DFT results

tungsten substituting for gallium near the interface of amorphous HfO<sub>2</sub> on amorphous InGaZnO<sub>4</sub>, z = 1.4 Å into amorphous InGaZnO<sub>4</sub>, with z = 0 at interface 1 by HISS (remark: one site in one model; one charge is only metastable; the glass itself may hold the carrier; includes a wider rearrangement of the stack) → E(+3/+2) − E<sub>V</sub>, with E<sub>V</sub> of amorphous InGaZnO<sub>4</sub> 3.94 eV
oxygen-vacancy–nitrogen complex near the interface of an amorphous SiO<sub>2</sub> film on amorphous InGaZnO<sub>4</sub>, z = 3.1 Å into amorphous InGaZnO<sub>4</sub>, with z = 0 at interface 2 by TASK (remark: one site in one model; a metastable level in HSE06; the same calculation in HSE06 missed its lab check) → E(0/-1) − E<sub>V</sub>, with E<sub>V</sub> of amorphous InGaZnO<sub>4</sub> 1.02 eV